First-principles data

Within DFT-LDA, Pb substituting for Sb (site 2 of 2) in hexagonal GeSb4Te7 (P-3m1) (1 in 12) (remark: doubtful: it includes the strain energy of another functional's geometry) is found to have a substitution energy of -0.34 eV.